DFT results

Formula, System, Theory, Remark, ¹⁷O quadrupole coupling constant (C_Q) [MHz]
InGaZnO4 in the amorphous phase, "O atom (bonded to 1 In, 2 Ga and 1 Zn; 3.33 Å from the defect) at an O vacancy holding one H (charge -1; as H on metal; the missing O was bonded to 2 In, 1 Ga and 1 Zn; nearest metals In at 1.6 Å, In at 2.0 Å, Zn at 2.2 Å, Ga at 3.3 Å and Ga at 3.4 Å)", HSE06 on r2SCAN geometries, "such values missed their lab check; a learned potential made the glass; metals trap two of the electrons, and in HSE06 such forms are almost never as stable as charge +1", 3.24